* OH-saturated 4H-SiC(0001), each outermost Si carrying one OH, ordered monolayer of the aminosilane C12H29NSi (O-H* + R-SiMe2(NMe2) → O-SiMe2R* + HNMe2, R = octyl), grafting density 3.05 molecules/nm², 1 per simulation cell: BEEF-vdW on rev-vdW-DF2 geometries (remark: this kind of calculation missed its lab check; on the hexagonally stacked one of this polytype's two terraces; such changes were mostly too negative; the uncoated slab has two close forms, which differ in work function) work function shift ΔΦ on coating (vacuum-level step, excluding band bending) -0.05 eV